Simulation summary

Sr2RuO5 in Pnma, No. 62 / r²SCAN / mean Bader basin volume (Sr): 16.0 Å³ / mean Bader basin volume (Ru): 9.2 Å³ / mean Bader basin volume (O): 13.0 Å³
Na3Cr2USe6 in C2/m, No. 12 / HSE / computed band gap: 0.08 eV